Calculated properties

PBEsol on HSE06 geometries predicts that Mg on Si's site in diamond cubic Si (Fd-3m) (charge 0, spin 1, about C3v symmetry, nucleus: Si with 3 Si at 2.33 Å and 1 Mg at 2.49 Å, 4.18 Å from the atom with the most spin) has an integrated spin magnetization in the atom's Voronoi volume of 0.014 electrons.